Computed values

AgF₂ (I4/mcm, #140)
functional: r2SCAN
bulk modulus B0: 64 GPa

CoNi2 (P21/m)
functional: r2SCAN
bulk modulus B0: 222 GPa

TiSbTe₄ (C2/m, #12)
functional: r²SCAN+rVV10
bulk modulus B0: 32 GPa

Ba₂Zn₃In₂ (C2/m, #12)
functional: r2SCAN
bulk modulus B0: 35 GPa

Sr₃CuFe₂O₈ (Pmm2, #25)
functional: r²SCAN+U
bulk modulus B0: 137 GPa

Hf₃NbIn₂ (Cmmm, #65)
functional: r2SCAN
bulk modulus B0: 119 GPa

Mn₂Se₂S (R3̄m, #166)
functional: r²SCAN+rVV10
bulk modulus B0: 42 GPa

Ba₂TmReO₆ (Fm3̄m, #225)
functional: r2SCAN
bulk modulus B0: 161 GPa